silicon dangling bond with three oxygen back bonds near the interface between SiO$_{2}$ and Si(110) (model 2), 3.5 Å into the amorphous SiO2 from interface 1, total charge 0, reaction: Si• + H2 → Si-H + H by DFT (r2SCAN) (remark: one path at one site in one model; the same calculation in HSE06 missed its lab check) => activation barrier in the forward direction 0.63 eV, reverse activation energy 0.19 eV, reaction energy, ΔE 0.44 eV
As dangling-bond defect (two Ga back bonds) in the near-interface region of the Al$_{2}$O$_{3}$/GaAs(001) stack with As-terminated GaAs, 0.7 Å into the GaAs from interface 1, the upper As-terminated (001) face of GaAs against Al2O3, total charge 0, reaction: among the atoms of As• + HF, a step that breaks As-As, O-Al and F-H and forms As-H, As-As and Al-F by HISS (remark: one path at one site in one model; a more direct path may be much lower; an end point may not be fully relaxed; may include a change elsewhere in the stack; not checked against measurements) => activation barrier in the forward direction 0.37 eV